According to HSE06 on r2SCAN geometries, an O atom (bonded to 3 In at 2.10 to 2.14 Å) in amorphous In2O3 (defect-free, quenched sample 2) (remark: such values missed their lab check; a learned potential made the glass) has a quadrupole coupling C_Q of ¹⁷O of 5.27 MHz.
According to r2SCAN, an O atom (bonded to 1 In and 2 Ga; 3.21 Å from the defect) at an O vacancy (charge +2; the missing O was bonded to 2 In and 1 Ga; nearest metals In at 2.1 Å, In at 2.7 Å, Ga at 3.0 Å, Ga at 3.1 Å and Ga at 3.2 Å) in amorphous In-Ga-O with In:Ga = 1:1 (remark: such values missed their lab check; a learned potential made the glass; includes a lasting rearrangement of the glass) has a quadrupole coupling C_Q of ¹⁷O of 4.82 MHz and a field-gradient asymmetry η of 0.86.
According to LAK on r2SCAN geometries, an O atom (bonded to 2 In and 2 Zn; 2.93 Å from the defect) at an O vacancy (charge 0; the missing O was bonded to 3 In and 1 Zn; nearest metals Zn at 1.8 Å, In at 2.1 Å, In at 2.6 Å, In at 2.7 Å and Ga at 3.1 Å) in In-Ga-Zn oxide (amorphous, 4:2:3 metal atomic ratio) (remark: such values missed their lab check; a learned potential made the glass; the sign means little, as η is near 1) has a quadrupole coupling C_Q of ¹⁷O of -1.30 MHz.
At the r2SCAN level, an O atom (bonded to 1 In, 1 Ga and 1 Zn; 3.53 Å from the defect) at an O vacancy (charge 0; the missing O was bonded to 1 In and 2 Zn; nearest metals In at 1.7 Å, Zn at 1.7 Å, Zn at 2.9 Å, Ga at 3.1 Å and Ga at 3.3 Å) in low-density amorphous InGaZnO₄ (5.24 g/cm³) (remark: such values missed their lab check; a learned potential made the glass) shows a quadrupole coupling C_Q of ¹⁷O of 5.45 MHz and a field-gradient asymmetry η of 0.56.